SiCl on the Co/Si-terminated (110) surface of CoSi$_2$ / rev-vdW-DF2 (remark: this method missed its lab check) / reaction energy to form it from the gases SiH$_4$, HCl and H$_2$: -1.75 eV
Me-amd adsorbed on Ru(10-11), Me-amd: N,N'-dimethylacetamidinate / RPBE//rev-vdW-DF2 (remark: the same calculation in rev-vdW-DF2 missed its lab check) / reaction energy to form it from the gases CH$_4$, NH$_3$ and H$_2$: 4.55 eV
interstitially incorporated O$_2$ molecule in amorphous indium-zinc oxide (In:Zn molar ratio of 1:1), void-adjacent site where it sits as triplet O$_2$ in charge state 0, neither O bonded to a metal, E$_F$ at the CBM, relative to O$_2$ gas / DD-PBE0 (remark: a learned potential made the glass; not checked against measurements, and a related check on crystals missed; without dispersion; one site in one model) / E^f (q = 0): 0.98 eV / E^f (q = -1): 0.73 eV / E^f (q = -2): 0.26 eV
one F atom replacing one O atom in a-Ga$_2$O$_3$, O site, d(Ga–O) = 1.83, 1.90, 1.93 Å in the defect-free cell, E$_F$ = E$_{CBM}$, chemical potentials from ½F$_2$ and ½O$_2$ / DFT-r2SCAN (remark: a learned potential made the glass; not checked against measurements; one site in one model) / E^f (q = +1): 0.28 eV
SiOC(CF$_3$)(CHC(CF$_3$)(O)) adsorbed on the Rh(111) surface / r²SCAN+rVV10//rev-vdW-DF2 (remark: the same calculation in rev-vdW-DF2 missed its lab check; the slab's lower magnetic state isn't used) / formation energy with respect to gaseous H$_2$O, CH$_4$, SiH$_4$, HF and H$_2$: 6.67 eV
NiI(ads) on Ni(111) / RPBE//rev-vdW-DF2 (remark: the same calculation in rev-vdW-DF2 missed its lab check) / formation energy w.r.t. Ni(s) + HI(g) + H$_2$(g): -0.46 eV
Ti(cyclo[CCHCHCHCH])(N(CH3)2)3 adsorbed on Al-terminated γ-TiAl(110) / rev-vdW-DF2 (remark: this method missed its lab check) / formation energy relative to Ti(s), CH$_4$(g), NH$_3$(g) and H$_2$(g): 8.44 eV
an O vacancy near the interface of Hf0.5Zr0.5O2/SiO2 on Si(001), 4.7 Å into the amorphous Hf0.5Zr0.5O2 from interface 3, the second interface of SiO2 with Hf0.5Zr0.5O2, at a site bonded to 2 Hf + 1 Zr, Fermi level at the VBM of Si, against O2 molecules / HISS (remark: one site in one model; includes a wider rearrangement of the stack; not converged with the cell's size; a lower structure may be missing; not checked against measurements) / defect formation energy E$_f$ for q = +2: 4.42 eV
amorphous InGaZnO$_4$ containing an F_i defect, site occupied as fluoride at defect charge -1, F lying 2.11 Å from one Zn and 2.25 and 2.26 Å from two In cations, electron chemical potential at the CBM, ½F$_2$ reference state / DFT-HSE06 (remark: a learned potential made the glass; not checked against measurements; one site in one model) / E^f (q = -1): -2.93 eV
Pt(CO) on the Si-terminated PtSi(011) surface (axes b < a < c) / rev-vdW-DF2 (remark: this method missed its lab check) / formation energy relative to Pt(s), CH$_4$(g), H$_2$O(g) and H$_2$(g): 1.19 eV
SiI on the Ni/Si-terminated (111) surface of NiSi / rev-vdW-DF2 (remark: this method missed its lab check) / reaction energy to form it from the gases SiH$_4$, HI and H$_2$: -2.00 eV
OH on the (110) surface of molybdenum precovered with 7.1 fluorine atoms per nm², surface cell area 1.12 nm² / RPBE//rev-vdW-DF2 (remark: the same calculation in rev-vdW-DF2 missed its lab check on clean surfaces) / formation energy ΔE$_f$ with respect to gaseous H$_2$O and H$_2$: -0.58 eV / weakening of adsorption relative to the clean surface (positive if weaker): 0.30 eV
N on O's site in amorphous In-Ga oxide (In:Ga = 2:1), at an O site originally bonded to Ga at 1.87 Å, Ga at 1.89 Å, In at 2.41 Å, In at 2.47 Å, Fermi level at the conduction band minimum, against ½N2 and ½O2 / DFT-r2SCAN (remark: a learned potential made the glass; not checked against measurements, and a related check on crystals missed; one site in one model) / E^f (q = +1): 5.79 eV / E^f (q = -1): 3.49 eV
CH3NCH adsorbed on Si-terminated C54-TiSi2(111) / optB88-vdW//rev-vdW-DF2 (remark: the same calculation in rev-vdW-DF2 missed its lab check) / reaction energy to form it from the gases CH$_4$, NH$_3$ and H$_2$: 1.73 eV
V_O near the a-HfO$_2$/a-InGaZn$_4$O$_7$ interface, d = 3.1 Å from interface 2 into a-HfO$_2$, first shell 3 Hf / 1 Zn, E$_F$ = E$_V$ (a-InGaZn$_4$O$_7$), μ ref. O$_2$ molecule / DFT-HSE06 (remark: one site in one model; a nearby site is lower; a lower state of another sort isn't counted; not converged with the cell's size; a lower structure may be missing; not checked against measurements) / defect formation energy E$_f$ for q = +2: -2.03 eV
single H atom bound to the Co/Si-terminated CoSi(100) slab already carrying 14.1 extra Si adatoms per nm², surface cell area 1.56 nm² / rev-vdW-DF2 (remark: this method missed its lab check on clean surfaces) / formation energy relative to H$_2$(g): -0.45 eV
interstitial F in amorphous In-Zn oxide (In:Zn = 2:1), at a site where it rests at charge -1 as a fluoride ion, with F bonded to Zn at 2.05 Å, In at 2.25 Å, Zn at 2.34 Å, Fermi level at the conduction band minimum, against ½F2 / DD-PBE0 (remark: a learned potential made the glass; not checked against measurements; one site in one model) / E^f (q = -1): -3.15 eV
interstitial F in amorphous In-Ga-Zn oxide (In:Ga:Zn = 4:2:3), at a site where it rests at charge -1 as a fluoride ion, with F bonded to In at 2.09 Å, In at 2.09 Å, Fermi level at the conduction band minimum, against ½F2 / DFT-HSE06 (remark: a learned potential made the glass; not checked against measurements; one site in one model; includes a lasting rearrangement of the glass) / E^f (q = -1): -3.99 eV
substitutional nitrogen impurity (N_O) in amorphous In-Ga-Zn-O of composition In:Ga:Zn = 3:1:2, O site, d(In–O) = 2.07, 2.13, 2.15 Å in the defect-free cell, E$_F$ = E$_{CBM}$, chemical potentials from ½N$_2$ and ½O$_2$ / DFT-r2SCAN (remark: a learned potential made the glass; not checked against measurements, and a related check on crystals missed; one site in one model; in a larger cell the conduction band may take its electrons) / E^f (q = -1): 5.09 eV
SiH(ads) on Co(0001) / rev-vdW-DF2 (remark: this method missed its lab check) / formation energy ΔE$_f$ with respect to gaseous SiH$_4$ and H$_2$: -0.99 eV
interstitial O in amorphous In-Ga-Zn-O with an In:Ga:Zn atomic ratio of 10:1:1, ε$_F$ at the CBM, chemical potential from ½O$_2$, site with a peroxo group for q = 0, binding Ga (1.87 Å) and In (2.24 Å) through one O, and two In (2.21, 2.30 Å) through the other / DD-PBE0 (remark: a learned potential made the glass; not checked against measurements, and a related check on crystals missed; a single hole may be bound too weakly; one site in one model) / E^f (q = -1): 1.01 eV
RuCl(CO) adsorbate on RuAl(100), Al-terminated / rev-vdW-DF2 (remark: this method missed its lab check) / formation energy w.r.t. Ru(s) + CH$_4$(g) + H$_2$O(g) + HCl(g) + H$_2$(g): 0.20 eV
substitutional nitrogen impurity (N_O) in amorphous In-Ga-Zn-O of composition In:Ga:Zn = 2:2:1, E$_F$ = E$_C$, μ = ½E(N$_2$) and ½E(O$_2$), site with original d(O–Ga) = 1.83 Å, d(O–Zn) = 1.99 Å, d(O–In) = 2.18 Å / DFT-HSE06 (remark: a learned potential made the glass; not checked against measurements, and a related check on crystals missed; a single hole may be bound too weakly; one site in one model) / E^f (q = 0): 4.82 eV
Mo((CH3)3CNH)((CH3)3CN)(NH3) adsorbed on Mo/N-terminated β-Mo2N(001) / RPBE//rev-vdW-DF2 (remark: the same calculation in rev-vdW-DF2 missed its lab check; the program warned about an electronic state) / formation energy relative to Mo(s), CH$_4$(g), NH$_3$(g) and H$_2$(g): 6.72 eV
CH$_3$NH on δ-Ni$_2$Si(100), Ni-terminated, in the b < a < c axis setting / r²SCAN+rVV10//rev-vdW-DF2 (remark: the same calculation in rev-vdW-DF2 missed its lab check) / reaction energy to form it from the gases CH$_4$, NH$_3$ and H$_2$: 0.04 eV
CH$_3$C(CH)N adsorbate on Al$_3$Ta(110), Al-terminated / r²SCAN+rVV10//rev-vdW-DF2 (remark: the same calculation in rev-vdW-DF2 missed its lab check) / reaction energy to form it from the gases CH$_4$, NH$_3$ and H$_2$: 3.01 eV
F interstitial in an amorphous In-Ga mixed oxide (In:Ga = 1:1 by moles of metal), site of a threefold-coordinated fluoride anion at charge -1, F–In distances of 2.17, 2.18 and 2.24 Å, Fermi energy at the conduction band edge, with respect to ½F$_2$ / DFT-r2SCAN (remark: a learned potential made the glass; not checked against measurements; one site in one model) / E^f (q = -1): -2.93 eV
CH3C(O)CHCCHCH adsorbed on Ir(111) / RPBE//rev-vdW-DF2 (remark: the same calculation in rev-vdW-DF2 missed its lab check) / reaction energy to form it from the gases CH$_4$, H$_2$O and H$_2$: 7.48 eV
O interstitial in an amorphous In-Zn mixed oxide (In:Zn = 5:1 by moles of metal), at a site where it rests at charge 0 as a peroxide ion, with O bonded to Zn at 2.05 Å, In at 2.30 Å, In at 2.37 Å, and O bonded to In at 2.12 Å, In at 2.23 Å, In at 2.39 Å, Fermi level at the conduction band minimum, against ½O2 / DFT-HSE06 (remark: a learned potential made the glass; not checked against measurements, and a related check on crystals missed; one site in one model) / E^f (q = 0): 1.13 eV / E^f (q = -2): 0.07 eV
O interstitial in an amorphous In-Zn mixed oxide (In:Zn = 1:5 by moles of metal), at a site where it rests at charge 0 as a peroxide ion, with O bonded to Zn at 1.96 Å, Zn at 2.01 Å, Zn at 2.17 Å, and O bonded to Zn at 2.05 Å, In at 2.20 Å, Fermi level at the conduction band minimum, against ½O2 / HISS (remark: a learned potential made the glass; not checked against measurements, and a related check on crystals missed; a single hole may be bound too weakly; one site in one model; a lower form of another sort isn't counted) / E^f (q = -1): 0.68 eV
Hf(CH3)Cp adsorbed on Si-terminated HfSi(210) (axes b < c < a) / optB88-vdW//rev-vdW-DF2 (remark: the same calculation in rev-vdW-DF2 missed its lab check) / formation energy w.r.t. Hf(s) + CH$_4$(g) + H$_2$(g): 3.86 eV
hydrogen interstitial near the interface between monoclinic ZrO$_2$(001) and amorphous SiO$_2$, 4.7 Å into the monoclinic ZrO2 from interface 1, bonded to 1 O at charge +1, bonded to 3 Zr at charge -1, Fermi level at the VBM of monoclinic ZrO2, against H2 molecules / DFT-HSE06 (remark: one site in one model; not checked against measurements) / defect formation energy E$_f$ for q = +1: -2.72 eV / defect formation energy E$_f$ for q = -1: 5.23 eV